DFT results

DFT (LDA) predicts that C3H4I2O2 [#14] (at 0.5 GPa) has an effective mass of electrons of 2.88 m_e.
SevenNet-l3i5 (machine-learned potential) gives SnHg3STe3 [P3m1] an incompressibility of 28 GPa.
PET-OMat-S (machine-learned potential) predicts that LaErLi2Si2 [#164] has a cell volume per atom of 21.0 Å³ per atom.
AM05 gives Au4MnTe4 [#121] (remark: doubtful: it includes the strain energy of another functional's geometry) a ΔHf of 0.04 eV atom⁻¹.
DFT-r2SCAN predicts that VSn [#198] has a Poisson's ratio (Hill) of 0.417, an aggregate compressional wave velocity VP of 4.527 km/s, a vt (polycrystal) of 1.707 km/s and a θD from the mean sound velocity of 221.4 K.
DFT-r2SCAN gives ReNi7 [Fm-3m] (remark: doubtful) a ΔHf of 0.10 eV atom⁻¹.
BEEF-vdW predicts that IrCo2Pd2 [#85] has a density of states within about 0.4 eV of the Fermi energy of 1.256 states/eV per atom, an electron spin polarization in an energy window around EF of -26.96 % and a highest spin magnetic moment among all atomic sites of 1.871 μB.
SOGGA11 gives Ca6SnSiO2 [#123] a θD from the mean sound velocity of 424.8 K.
DFT-HSE06 gives CdZnTiSe4 [#82] a ρ_calc of 4.784 g/cc, a mean distance to the closest neighbouring atom of 2.442 Å, a unit-cell edge length a of 5.793 Å, a cell length c of 11.20 Å and a ⟨d⟩ from the Ti site to its 4 NNs of 2.391 Å.
DFT-PBEsol predicts that RbGaBiH [#156] has a GH of 13.62 GPa, an aggregate Young's modulus Y (VRH) of 34.20 GPa, a C11 of 59.76 GPa, a C12 of 20.87 GPa, a C13 of 11.34 GPa and a C33 of 25.51 GPa.
DFT-PBEsol predicts that HfTiGa4Al6 [#121] has a cell volume per atom of 17.0 Å³ per atom.
DFT-HSE06 predicts that PbSnMgTe3 [Imm2] has a computed bandgap of 0.36 eV.
MACE-MPA-0 (machine-learned potential) predicts that Cd6BeTe7 [#160] (remark: without LO-TO splitting) has a maximum zone-center phonon frequency (no LO-TO splitting) of 448 1/cm.
TM gives TlAlPAs [#109] a density of states within about 0.2 eV of the Fermi energy of 0.364 states/eV per atom.
WC predicts that NbMoAl6 [#123] (-4.5% uniaxial strain along [001], other dimensions held) has a density of states within about 0.2 eV of the Fermi energy of 0.487 states/eV per atom.
DFT-PBEsol gives Fe6Ga2N [P4/mmm] (+2.4% biaxial strain in the (001) plane) a unit-cell edge length a of 3.792 Å, a cell length c of 6.792 Å, a ρ_calc of 8.305 g/cc, a mean distance to the closest neighbouring atom of 2.146 Å, a minimum first-shell distance around Ga of 2.529 Å and a longest center-to-vertex distance in the Ga coordination polyhedron of 2.685 Å.